Formula, Symmetry, Case, Method, Remark, Result
CdV2O4, I41/a, "temperature: 300, mass of: Cd, mass: 24.3", "Boltzmann equation in r2SCAN+U, with Cd's mass set to 24.3", without scattering by spins, "b-axis lattice thermal conductivity κl at room temperature from Boltzmann transport theory in r2SCAN+U, with one element assigned a different mass 15.47 W/(m·K); r²SCAN+U Boltzmann transport lattice thermal conductivity κ_lat along c at room temperature with one element assigned a different mass 13.69 W/(m·K)"
NaFe₂Rh₃O₈, "P4₃32, no. 212", "temperature: 300, grain: 50, mass of: Na, mass: 6.9", "Boltzmann equation in r2SCAN+U, with Na's mass set to 6.9", without scattering by spins, "b-axis lattice thermal conductivity κl at room temperature from Boltzmann transport theory in r2SCAN+U, with one element assigned a different mass 31.92 W/(m·K); r²SCAN+U Boltzmann transport lattice thermal conductivity κ_lat along c at room temperature with one element assigned a different mass 31.92 W/(m·K); average lattice thermal conductivity for a grain size of 50 nm at room temperature (BTE, r2SCAN+U, atomic mass of one element changed) 6.95 W/(m·K)"
WMoO₄, "Cmmm, no. 65", "temperature: 300, mass of: Mo, mass: 45.0", "Boltzmann equation in r2SCAN+U, with Mo's mass set to 45", without scattering by spins, "b-axis lattice thermal conductivity κl at room temperature from Boltzmann transport theory in r2SCAN+U, with one element assigned a different mass 28.35 W/(m·K); r²SCAN+U Boltzmann transport lattice thermal conductivity κ_lat along c at room temperature with one element assigned a different mass 64.84 W/(m·K)"
HfV₃O₈, "Pc, no. 7", "temperature: 300, mass of: Hf, mass: 50.9", "Boltzmann equation in r2SCAN+U, with Hf's mass set to 50.9", without scattering by spins, "b-axis lattice thermal conductivity κl at room temperature from Boltzmann transport theory in r2SCAN+U, with one element assigned a different mass 3.05 W/(m·K); r²SCAN+U Boltzmann transport lattice thermal conductivity κ_lat along c at room temperature with one element assigned a different mass 3.39 W/(m·K)"
WMo2O6, P42/mnm, "temperature: 300, mass of: W, mass: 96.0", "Boltzmann equation in r2SCAN+U, with W's mass set to 96", without scattering by spins, "b-axis lattice thermal conductivity κl at room temperature from Boltzmann transport theory in r2SCAN+U, with one element assigned a different mass 28.79 W/(m·K); r²SCAN+U Boltzmann transport lattice thermal conductivity κ_lat along c at room temperature with one element assigned a different mass 26.68 W/(m·K)"
WMo(BO₃)₂, "R3̄, no. 148", "temperature: 300, grain: 20, mass of: Mo, mass: 183.8", "Boltzmann equation in r2SCAN+U, with Mo's mass set to 183.8", without scattering by spins, "b-axis lattice thermal conductivity κl at room temperature from Boltzmann transport theory in r2SCAN+U, with one element assigned a different mass 35.07 W/(m·K); r²SCAN+U Boltzmann transport lattice thermal conductivity κ_lat along c at room temperature with one element assigned a different mass 31.32 W/(m·K); average lattice thermal conductivity for a grain size of 20 nm at room temperature (BTE, r2SCAN+U, atomic mass of one element changed) 7.53 W/(m·K)"
AgCu₄Ta₃O₁₂, "P1̄, no. 2", "temperature: 300, mass of: Ag, mass: 209.0", "Boltzmann equation in r2SCAN+U, with Ag's mass set to 209", without scattering by spins, "b-axis lattice thermal conductivity κl at room temperature from Boltzmann transport theory in r2SCAN+U, with one element assigned a different mass 3.42 W/(m·K); r²SCAN+U Boltzmann transport lattice thermal conductivity κ_lat along c at room temperature with one element assigned a different mass 2.79 W/(m·K)"
MgVO₂, "P4/mmm, no. 123", "temperature: 300, mass of: Mg, mass: 50.9", "Boltzmann equation in r2SCAN+U, with Mg's mass set to 50.9", without scattering by spins, "b-axis lattice thermal conductivity κl at room temperature from Boltzmann transport theory in r2SCAN+U, with one element assigned a different mass 28.03 W/(m·K); r²SCAN+U Boltzmann transport lattice thermal conductivity κ_lat along c at room temperature with one element assigned a different mass 26.15 W/(m·K)"
NiGe(BO₃)₂, "R3̄, no. 148", "temperature: 300, mass of: Ge, mass: 118.7", "Boltzmann equation in r2SCAN+U, with Ge's mass set to 118.7", without scattering by spins, "b-axis lattice thermal conductivity κl at room temperature from Boltzmann transport theory in r2SCAN+U, with one element assigned a different mass 21.20 W/(m·K); r²SCAN+U Boltzmann transport lattice thermal conductivity κ_lat along c at room temperature with one element assigned a different mass 15.09 W/(m·K)"
Mg₂FeF₆, "P4₂/mnm, no. 136", "temperature: 300, mass of: Mg, mass: 58.7", "Boltzmann equation in r2SCAN+U, with Mg's mass set to 58.7", without scattering by spins, "b-axis lattice thermal conductivity κl at room temperature from Boltzmann transport theory in r2SCAN+U, with one element assigned a different mass 9.61 W/(m·K); r²SCAN+U Boltzmann transport lattice thermal conductivity κ_lat along c at room temperature with one element assigned a different mass 12.12 W/(m·K)"
MoO(OH), "Pmn2₁, no. 31", "temperature: 300, mass of: H, mass: 16.0", "Boltzmann equation in r2SCAN+U, with H's mass set to 16", without scattering by spins, "b-axis lattice thermal conductivity κl at room temperature from Boltzmann transport theory in r2SCAN+U, with one element assigned a different mass 25.11 W/(m·K); r²SCAN+U Boltzmann transport lattice thermal conductivity κ_lat along c at room temperature with one element assigned a different mass 28.46 W/(m·K)"